Computed values

Experiment gives TiO2 (phase not stated) a formation enthalpy of -944 kJ/mol (298 K). TiO2 (P2/m, #10) was studied in DFT (r2SCAN), where its ΔEf equals -3.3 eV/atom.